Computed values

With r2SCAN+rVV10, we obtain for a surface Si atom (bonded to 3 Si, and to Ga of the adsorbate; level with the adsorbate-free surface's top heavy atom) beside the adsorbed product of the step Si-H* + GaMe3 → Si-GaMe2* + CH4 on Si(100)-(2×1), with one H on each dimer atom (coverage 0.85 per nm²) (remark: the product may have lower forms) a shortest Si–Si bond length of 2.36 Å, a maximum bond distance r_max(Si–Si) of 2.41 Å and a silicon–gallium bond distance to the adsorbate of 2.40 Å.

With r2SCAN+rVV10, we obtain for a surface Si atom (bonded to 3 Si and 4 Ti, and to C of the adsorbate; 0.1 Å above the adsorbate-free surface's top heavy atom; one of 2 alike) beside intact adsorbed C2H4 on TiSi2(001) (Strukturbericht C54, clean surface) (θ = 0.64 nm⁻²) (remark: the thin slab distorts; the surface is metastable, as it has a lower form) a shortest Si–Si bond length of 2.54 Å, a maximum bond distance r_max(Si–Si) of 2.58 Å, a smallest bonded Si–Ti distance of 2.65 Å, a Si-Ti bond length (max) of 3.05 Å and a silicon–carbon bond distance to the adsorbate of 1.96 Å.